Calculated properties

CH2CCH2* → CH2CCH* + H* on Hf/N-terminated HfN(100) by r2SCAN+rVV10//rev-vdW-DF2 (remark: not checked against measurements) → energy change of the surface reaction, each species adsorbed on its own 0.17 eV